Calculations on orthorhombic CdLi₂SiO₄ in Pmn2₁ with r2SCAN yield a r2SCAN gap without the coupling of 3.48 eV.